First-principles data

formula  system  method  remark  harmonic wavenumber [cm-1]
amorphous SiO2 surface with 4.1 OH groups per nm²  band of the Si-O stretch of O bonded to Hf and Si (the higher in wavenumber of 2 such; one mode per cell) at the reacting site after the step (O)2Hf(NEtMe)2* + H2O → (O)2Hf(NEtMe)(OH)* + HNEtMe (earlier: Hf(NEtMe)4 binds at O-H and loses NEtMe as HNEtMe, then the grafted group loses NEtMe as HNEtMe to another O-H), cell area 1.5 nm²  PBEsol  such values missed their lab check in r2SCAN+rVV10; one small patch, and a learned potential made the glass; the product may have lower forms  1046